{"compound": "CH3Cl/HfSi(210) (Si termination, lattice parameters b < c < a)", "method": "rev-vdW-DF2", "ΔE_ZPE upon adsorption [eV]": 0.03, "q_Bader(ads) [e]": -0.05, "work function shift on adsorption at 1 adsorbate per 1.07 nm² [eV]": -0.64, "ω_max of the adsorbate (harmonic) [cm-1]": 3087}
{"compound": "β-Si3N4(0001) with 6.0 × 10¹⁴ NH2/cm² and 6.0 × 10¹⁴ NH/cm²", "system": "etch step (*N)2(*NH)SiBr + H2O(g) → (*N)2SiBr(OH)···*NH2 (H2O adding across the Si-N back bond (to *NH)), simulation cell of 1.50 nm²", "method": "HSE06-D3(BJ)//r²SCAN+rVV10 with a CCSD(T) cluster correction", "remark": "r2SCAN+rVV10 missed its lab check on barriers; a lower path may exist; other bonds change too; the product isn't quite the equation's", "reverse activation energy [eV]": 2.83}
{"compound": "the gas-phase ligand exchange Ru(C2H5)Cp(CO)2 + Al(CH3)2Cl → RuCpCl(CO)2 + Al(C2H5)(CH3)2", "method": "transition-state theory with Eckart tunneling on ωB97M-V//ωB97X-D3(BJ)", "remark": "not checked against measurements", "log10(k_∞/k_coll) at 100 °C": -22.2, "log10(k_∞/k_coll) at 200 °C": -18.9, "log10(k_∞/k_coll) at 300 °C": -16.7, "log10(k_∞/k_coll) at 400 °C": -15.1}
{"compound": "AlMe2Cl adsorbed on amorphous Ta2O5 with 4.7 OH per nm²", "system": "coverage 0.79 per nm², intact", "method": "r²SCAN+rVV10", "remark": "one small patch, and a learned potential made the glass; the surface is metastable, as it has a lower form", "total Bader charge summed over the adsorbate atoms, net of nuclear charge [e]": 0.09, "vacuum level shift upon adsorption [eV]": 0.57}
{"compound": "bare (111) face of copper", "system": "reaction CoCp2 → C10H9Co* + H* (by C-H scission; CoCp2 = bis(cyclopentadienyl)cobalt) at a full inhibitor layer of butanethiol (bound by BuSH → C4H9S* + ½ H2; 6.1 per nm²), less one molecule per cell,, 1.48 nm² slab cell, gas phase at 10 Pa", "method": "transition-state theory on rev-vdW-DF2//r²SCAN+rVV10", "remark": "not checked against measurements; assumes that the H is carried off; with estimated vibrations", "log10 of the site-normalized net reaction rate in s⁻¹ at 150 °C, with competing channels neglected": -22.1, "log10 of the site-normalized net reaction rate in s⁻¹ at 250 °C, with competing channels neglected": -18.2, "log10 of the site-normalized net reaction rate in s⁻¹ at 350 °C, with competing channels neglected": -15.4}
{"compound": "surface step TaBr5* + Si* ⟶ TaBr4* + SiBr* on TaSi2(10-12) terminated by Si", "method": "RPBE//rev-vdW-DF2", "remark": "the barrier may be far too high, as the path may not begin at the reactant's lowest pose", "activation energy E_a (reference: reactants adsorbed separately) [eV]": 1.38}
{"compound": "third transition state for Ga–As bond cleavage in Ga(OH)2(H2O)-AsH2 (GaAs cluster model) by H3PO4 in water", "system": "4 further explicit waters, etchant at 1 mol/L, a path on which the metal first binds the new group; at this point: Ga-As breaks", "method": "ωB97M-V/SMD//B3LYP-D4", "Ga(central)–As(leaving) Wiberg index": 0.21, "intrinsic atomic orbital (IAO) charge on the Ga center [e]": 1.34, "IAO charge on the leaving As [e]": 0.19}
{"compound": "P42/nmc HfO2 with 6.25 cation% Ce layered plane by plane into adjacent cation planes normal to the polar phase's b-axis", "system": "supercell of Hf30Ce2O64, σ_ij = 0 for all components", "method": "HSE06", "remark": "not checked against measurements", "calculated band gap E_g (counting any defect levels) [eV]": 4.4}